{"compound": "cubic NbRuAs", "space_group": "F-43m, cubic", "method": "DFT (r2SCAN)", "m_e* [m_0]": 0.32}
{"compound": "tetragonal Nb5Au2", "space_group": "I4/mmm, tetragonal", "method": "DFT (r2SCAN)", "Nb 4d projected DOS at the Fermi level (states/eV per Nb atom)": 1.01, "Au 5d projected DOS at the Fermi level (states/eV per Au atom)": 0.14}
{"compound": "monoclinic C9H12N4O", "space_group": "P2_1, monoclinic", "method": "r²SCAN+rVV10", "m_e* [m_0]": 5.30}
{"compound": "orthorhombic CoNi3", "space_group": "Pmm2, orthorhombic", "method": "DFT (r2SCAN)", "incompressibility [GPa]": 223}
{"compound": "ZnIn3Ga3Ge2", "space_group": "P-62m", "method": "DFT (r2SCAN)", "interband part of Im ε(ω) at a photon energy of 3 eV": 10, "interband part of Im ε(ω) at a photon energy of 5 eV": 2.1}
{"compound": "trigonal HfMnSb2", "space_group": "P-3m1, trigonal", "method": "DFT (r2SCAN)", "occupation n_5p per Sb atom": 3.8, "centroid of the occupied Sb 5p PDOS (E_F = 0) [eV]": -3.12}
{"compound": "tetragonal LaRhIn5", "space_group": "P4/mmm, tetragonal", "method": "DFT (r2SCAN)", "occupation n_5s per In atom": 1.1, "centroid of the occupied In 5s PDOS (E_F = 0) [eV]": -5.61, "occupation n_5p per In atom": 1.8, "centroid of the occupied In 5p PDOS (E_F = 0) [eV]": -2.99}
{"compound": "Sn2SeS3", "space_group": "Cm", "method": "hybrid DFT (HSE06)", "calculated E_g^dir [eV]": 2.00, "calculated band gap with SOC [eV]": 1.79, "calculated minimum direct band gap with spin-orbit coupling [eV]": 1.95}